| Compound | Symmetry | System | Theory | Remark | ¹⁷⁷Hf isotropic hyperfine parameter a_iso [MHz] | Dipolar ¹⁷⁷Hf hyperfine coupling constant T (A∥ = a_iso + 2T) [MHz] |
|---|---|---|---|---|---|---|
| monoclinic HfO₂ | P2₁/c | (S_O + Ta_Hf) complex, charge 0, spin 1/2, on the O site with 3 Hf at a mean 2.08 Å, about C1 symmetry, nucleus: Hf with 6 O at 2.04 to 2.34 Å and 1 S at 2.38 Å, 4.43 Å from the atom with the most spin | r2SCAN on HSE06 geometries | hardly checked against measurements for such a metal; the isotropic part lacks core polarization | 21.4 | 1.06 |